Compound	Symmetry	Theory	L* value	Color coordinate a*	b* value	CIELAB chroma
Zr$_{2}$NiIr	Pmn2$_{1}$, #31	r²SCAN	79	-2	5	5
GdPaRu2	P4/mmm	r²SCAN	77	0.00	-2	2
Sr2Pt2Cd	Immm	r²SCAN	71	-3	1	3
NdOs$_{4}$B$_{4}$	P4$_{2}$/n, #86	r²SCAN	75	0.00	1	1
LaAuGe2	Cmcm	r²SCAN	78	0.00	4	4
Zr$_{5}$ZnGe$_{3}$	P6$_{3}$/mcm, #193	r²SCAN	76	-2	4	4
Sr$_{2}$Pd$_{2}$In	Immm, #71	r²SCAN	78	-1	10	10
NbRh2	Cmmm	r²SCAN	83	2	0.00	2
Pd$_{6}$GeSb$_{2}$	P$\bar{6}$2m, #189	r²SCAN	82	0.00	8	8
Hf$_{3}$ZrRu$_{2}$	P4/mmm, #123	r²SCAN	79	1	3	3
Zr$_{3}$NbN$_{3}$	Cmcm, #63	r²SCAN	78	0.00	3	3
Ta2MoSe6	C2/m	r2SCAN+rVV10	68	-4	3	5
Ni$_{2}$IrPdSi$_{2}$	P4mm, #99	r²SCAN	76	1	1	2
NbFe$_{2}$Ir	P4/mmm, #123	r²SCAN	82	-1	3	3
La$_{2}$Ag$_{5}$Zn$_{12}$	R$\bar{3}$m, #166	r²SCAN	85	-4	4	5
Ca$_{2}$IrZn$_{3}$	P6$_{3}$/mmc, #194	r²SCAN	78	6	2	6